Computed values

## amorphous SiO₂ with 4.1 OH per 100 Å² of surface, reaction OH* + Hacac → acac* + H2O (Hacac = acetylacetone (enol)), 1.45 nm² surface unit cell, gas-phase pressure of 10 Pa
transition-state theory on HSE06-D3(BJ)//r2SCAN+rVV10 results
remark: r2SCAN+rVV10 missed its lab check on sticking probabilities; a higher saddle may lie on the way; one patch of a glass that a learned potential made; the slab has a lower form
Arrhenius Ea of the reaction from the adsorbed state at 250 °C: 1.43 eV
log10 k_fwd (k_fwd in s⁻¹, adsorbed reactant) at 250 °C: -2.0
lg(k_rev/s⁻¹), T = 250 °C: 10.3
decadic logarithm of the reaction probability per incident molecule at 250 °C: -9.6

## amorphous Al₂O₃ with 7.2 OH per 100 Å² of surface, reaction O-H* + Mo(NtBu)2(NMe2)2 → O-Mo(NtBu)2(NMe2)* + HNMe2 (Mo(NtBu)2(NMe2)2 = bis(tert-butylimido)bis(dimethylamido)molybdenum) at a full inhibitor layer of bis(dimethylamino)dimethylsilane (bound by SiMe2(NMe2)2 + H* → SiC4H12N* + C2H7N; 1.8 per nm²), less one molecule per cell,, 1.11 nm² surface unit cell, gas-phase pressure of 10 Pa
transition-state theory on HSE06-D3(BJ)//r2SCAN+rVV10 results
remark: not checked against measurements; crowded by its periodic images; from a constrained structure, not a true saddle; one patch of a glass that a learned potential made; the slab has a lower form; the top may be a constrained point on the way into the layer; with estimated vibrations
Arrhenius Ea of the reaction from the adsorbed state at 250 °C: 0.69 eV
log10 k_fwd (k_fwd in s⁻¹, adsorbed reactant) at 250 °C: 5.4

## amorphous Si3N4 with 4.3 NH2 and 4.3 NH per nm², reaction N-H* + SiH3(NiPr2) → N-SiH3* + HNiPr2 (SiH3(NiPr2) = (diisopropylamino)silane), 1.16 nm² cell, gas at 10 Pa
transition-state theory on HSE06-D3(BJ)//r2SCAN+rVV10 results
remark: r2SCAN+rVV10 missed its lab check on sticking probabilities; a lower path may exist; its edge-sharing tetrahedra may be unusually reactive; one patch of a glass that a learned potential made; the slab has a lower form
Arrhenius Ea of the reaction from the adsorbed state at 250 °C: 1.08 eV
log10 k_fwd (k_fwd in s⁻¹, adsorbed reactant) at 250 °C: 1.0
lg(k_rev/s⁻¹), T = 250 °C: -1.9
decadic logarithm of the reaction probability per incident molecule at 250 °C: -10.0

## clean (0001) surface of ruthenium, reaction HfCl4 → HfCl3* + Cl* at a full inhibitor layer of diethyl disulfide (bound by Et2S2 → 2 C2H5S*; 2.5 per nm²), less one molecule per cell,, 1.57 nm² surface unit cell, gas-phase pressure of 10 Pa
transition-state theory on optB88-vdW//r2SCAN+rVV10 results
remark: not checked against measurements; from a constrained structure, not a true saddle; the inhibitors move aside, over an unknown barrier; with estimated vibrations
Arrhenius Ea of the reaction from the adsorbed state at 250 °C: 0.29 eV
log10 k_fwd (k_fwd in s⁻¹, adsorbed reactant) at 250 °C: 10.3
lg(k_rev/s⁻¹), T = 250 °C: 10.4
base-10 logarithm of the per-site forward rate in s⁻¹ at 250 °C, assuming no reverse reaction: 4.1

## W(110) + (2×1)-O(3-fold hollow) at θ = 1/2, reaction HfCp(NMe2)3 → C11H22HfN3* + H* (by C-H scission, on the surface's metal atoms; HfCp(NMe2)3 = (cyclopentadienyl)tris(dimethylamido)hafnium), 1.13 nm² surface unit cell, gas-phase pressure of 10 Pa
transition-state theory on r2SCAN+rVV10 results
remark: this method missed its lab check on sticking probabilities; crowded by its periodic images; with estimated vibrations
Arrhenius Ea of the reaction from the adsorbed state at 250 °C: 0.89 eV
log10 of the first-order pre-exponential factor for reaction of the adsorbed species in s⁻¹ at 250 °C: 12.9
log10 k_fwd (k_fwd in s⁻¹, adsorbed reactant) at 250 °C: 4.3
lg(k_rev/s⁻¹), T = 250 °C: 2.8
decadic logarithm of the reaction probability per incident molecule at 250 °C: -2.0

## bare TiN(100) slab, reaction Mo(MeCp)(CO)2(NO) → O* + C8H7MoNO2* (Mo(MeCp)(CO)2(NO) = dicarbonyl(methylcyclopentadienyl)(nitrosyl)molybdenum) at a full inhibitor layer of acetylacetone (enol) (bound by Hacac → C5H7O2* + ½ H2; 3.4 per nm²), 1.78 nm² surface unit cell, gas-phase pressure of 10 Pa
transition-state theory on optB88-vdW//r2SCAN+rVV10 results
remark: not checked against measurements; its electronic state is in doubt; with estimated vibrations
Arrhenius Ea of the reaction from the adsorbed state at 250 °C: 1.77 eV
log10 k_fwd (k_fwd in s⁻¹, adsorbed reactant) at 250 °C: -6.6

## clean (111) surface of copper, reaction Hf(OtBu)4 → Hf(OtBu)3* + OtBu* (Hf(OtBu)4 = tetrakis(tert-butoxo)hafnium) at a full inhibitor layer of acetylacetone (enol) (bound by Hacac → C5H7O2* + ½ H2; 2.7 per nm²), less one molecule per cell,, 1.48 nm² surface unit cell, gas-phase pressure of 10 Pa
transition-state theory on optB88-vdW//r2SCAN+rVV10 results
remark: not checked against measurements; an unconfirmed saddle; the inhibitors move aside, over an unknown barrier; with estimated vibrations
Arrhenius Ea of the reaction from the adsorbed state at 250 °C: 0.62 eV
log10 k_fwd (k_fwd in s⁻¹, adsorbed reactant) at 250 °C: 6.7
decadic logarithm of the reaction probability per incident molecule at 250 °C: -2.3